Computed values

r²SCAN run on monoclinic Pt₄Rh₄Ti (Cm) finished: ⟨q_Bader⟩(Ti) = 1.64 e, ⟨q_Bader⟩(Rh) = 0.03 e, ⟨q_Bader⟩(Pt) = -0.44 e
r²SCAN run on orthorhombic AlMgRbF₆ (Imma) finished: ⟨q_Bader⟩(Rb) = 0.94 e, ⟨q_Bader⟩(Mg) = 1.80 e, ⟨q_Bader⟩(Al) = 2.64 e, ⟨q_Bader⟩(F) = -0.90 e
r2SCAN+rVV10 run on cubic Cs₂NaCmAt₆ (Fm3̄m) finished: ⟨q_Bader⟩(Cs) = 0.86 e, ⟨q_Bader⟩(Na) = 0.85 e, average QTAIM charge on Cm = 1.69 e, ⟨q_Bader⟩(At) = -0.71 e
r²SCAN run on orthorhombic InZn₂PdLa (Imm2) finished: ⟨q_Bader⟩(La) = 1.57 e, ⟨q_Bader⟩(Pd) = -1.09 e, ⟨q_Bader⟩(Zn) = -0.24 e, ⟨q_Bader⟩(In) = 0.00 e
r²SCAN run on tetragonal AlNi₆Ta (P4/mmm) finished: ⟨q_Bader⟩(Ta) = 1.37 e, ⟨q_Bader⟩(Ni) = -0.56 e, ⟨q_Bader⟩(Al) = 1.97 e
r²SCAN run on BaV2TeO8 (P21/c) finished: ⟨q_Bader⟩(Ba) = 1.71 e, ⟨q_Bader⟩(V) = 2.25 e, ⟨q_Bader⟩(Te) = 2.50 e, ⟨q_Bader⟩(O) = -1.09 e
r²SCAN run on orthorhombic Au₂Ag₃Pd₃ (Immm) finished: ⟨q_Bader⟩(Pd) = -0.09 e, ⟨q_Bader⟩(Ag) = 0.17 e, ⟨q_Bader⟩(Au) = -0.12 e
r²SCAN run on monoclinic CdCu₂SiSeS₃ (Cm) finished: ⟨q_Bader⟩(Cu) = 0.51 e, ⟨q_Bader⟩(Cd) = 0.93 e, ⟨q_Bader⟩(Si) = 2.51 e, ⟨q_Bader⟩(Se) = -0.97 e, ⟨q_Bader⟩(S) = -1.16 e
r2SCAN+rVV10 run on tetragonal La₅GeS₄ (I4/m) finished: ⟨q_Bader⟩(La) = 1.59 e, ⟨q_Bader⟩(Ge) = -1.88 e, ⟨q_Bader⟩(S) = -1.52 e
r2SCAN+rVV10 run on Ba3BPS7 (Pnma) finished: ⟨q_Bader⟩(Ba) = 1.52 e, ⟨q_Bader⟩(B) = 1.75 e, ⟨q_Bader⟩(P) = 1.63 e, ⟨q_Bader⟩(S) = -1.13 e
r2SCAN+rVV10 run on orthorhombic C₄H₄N₂O₂ (Pbca) finished: ⟨q_Bader⟩(C) = 0.86 e, ⟨q_Bader⟩(H) = 0.38 e, ⟨q_Bader⟩(O) = -1.16 e, ⟨q_Bader⟩(N) = -1.32 e
r²SCAN run on FeIr4CuGa2 (P4/mmm) finished: ⟨q_Bader⟩(Fe) = 0.91 e, ⟨q_Bader⟩(Ir) = -0.73 e, ⟨q_Bader⟩(Cu) = 0.34 e, ⟨q_Bader⟩(Ga) = 0.84 e
r2SCAN+rVV10 run on NaPaS3 (R-3) finished: ⟨q_Bader⟩(Na) = 0.87 e, ⟨q_Bader⟩(Pa) = 2.36 e, ⟨q_Bader⟩(S) = -1.08 e
r²SCAN run on L21 AlZrNi₂ finished: ⟨q_Bader⟩(Ni) = -1.34 e, ⟨q_Bader⟩(Zr) = 1.53 e, ⟨q_Bader⟩(Al) = 1.15 e
r²SCAN run on triclinic Au₃LaSb₂ (P1̄) finished: ⟨q_Bader⟩(La) = 1.66 e, ⟨q_Bader⟩(Au) = -0.60 e, ⟨q_Bader⟩(Sb) = 0.06 e
r²SCAN run on tetragonal Ni₂HfSi₂ (I4/mmm) finished: ⟨q_Bader⟩(Hf) = 1.75 e, ⟨q_Bader⟩(Ni) = -0.64 e, ⟨q_Bader⟩(Si) = -0.24 e
r²SCAN run on tetragonal Mn₂ZrMgGe₂ (P4mm) finished: ⟨q_Bader⟩(Mg) = 1.59 e, ⟨q_Bader⟩(Zr) = 1.41 e, ⟨q_Bader⟩(Mn) = 0.23 e, ⟨q_Bader⟩(Ge) = -1.74 e
r2SCAN+rVV10 run on trigonal CdSb₄Se₇ (P3̄m1) finished: ⟨q_Bader⟩(Cd) = 0.85 e, ⟨q_Bader⟩(Sb) = 0.99 e, ⟨q_Bader⟩(Se) = -0.69 e
r²SCAN run on rhombohedral Al₇Au₂Zr₃ (R3̄m) finished: ⟨q_Bader⟩(Zr) = 1.20 e, ⟨q_Bader⟩(Au) = -2.41 e, ⟨q_Bader⟩(Al) = 0.17 e
r2SCAN+U run on monoclinic Pd₂CoF₉ (C2) finished: ⟨q_Bader⟩(Co) = 1.66 e, ⟨q_Bader⟩(Pd) = 1.77 e, ⟨q_Bader⟩(F) = -0.58 e
r²SCAN run on hexagonal Sn₃Rh₉Ho₃Si₂ (P6̄2m) finished: ⟨q_Bader⟩(Ho) = 1.65 e, ⟨q_Bader⟩(Rh) = -0.87 e, ⟨q_Bader⟩(Sn) = 0.51 e, ⟨q_Bader⟩(Si) = 0.68 e
r2SCAN+rVV10 run on trigonal Tl₂RbCs₃H₆ (P3̄m1) finished: ⟨q_Bader⟩(Cs) = 0.77 e, ⟨q_Bader⟩(Rb) = 0.76 e, ⟨q_Bader⟩(Tl) = 0.09 e, ⟨q_Bader⟩(H) = -0.54 e
r²SCAN run on orthorhombic Sn₅Sc₃ (Fddd) finished: ⟨q_Bader⟩(Sc) = 1.45 e, ⟨q_Bader⟩(Sn) = -0.87 e
r²SCAN run on tetragonal Fe₁₂La (I4/mmm) finished: ⟨q_Bader⟩(La) = 1.38 e, ⟨q_Bader⟩(Fe) = -0.12 e
r²SCAN run on tetragonal Rh₃RuSc₄ (I4/mmm) finished: ⟨q_Bader⟩(Sc) = 1.55 e, ⟨q_Bader⟩(Ru) = -1.53 e, ⟨q_Bader⟩(Rh) = -1.55 e
r²SCAN run on Y3AlN (Pm-3m) finished: ⟨q_Bader⟩(Y) = 1.48 e, ⟨q_Bader⟩(Al) = -2.34 e, ⟨q_Bader⟩(N) = -2.09 e
r²SCAN run on WRh2Pd (Pmmn) finished: ⟨q_Bader⟩(W) = 1.11 e, ⟨q_Bader⟩(Rh) = -0.37 e, ⟨q_Bader⟩(Pd) = -0.37 e
r²SCAN run on tetragonal AlZrRh₂ (P4/mmm) finished: ⟨q_Bader⟩(Rh) = -1.73 e, ⟨q_Bader⟩(Zr) = 1.52 e, ⟨q_Bader⟩(Al) = 1.94 e
r²SCAN run on orthorhombic RhNb₁₄Ta (Cmmm) finished: ⟨q_Bader⟩(Ta) = -0.10 e, ⟨q_Bader⟩(Nb) = 0.11 e, ⟨q_Bader⟩(Rh) = -1.48 e
r²SCAN run on MgAg5 (C2/m) finished: ⟨q_Bader⟩(Mg) = 1.56 e, ⟨q_Bader⟩(Ag) = -0.31 e
r²SCAN run on orthorhombic Ir₆Hf₅Mg (Immm) finished: ⟨q_Bader⟩(Mg) = 1.61 e, ⟨q_Bader⟩(Hf) = 1.78 e, ⟨q_Bader⟩(Ir) = -1.75 e
r²SCAN run on monoclinic GaPt₃Fe (C2/c) finished: ⟨q_Bader⟩(Fe) = 0.93 e, ⟨q_Bader⟩(Pt) = -0.60 e, ⟨q_Bader⟩(Ga) = 0.86 e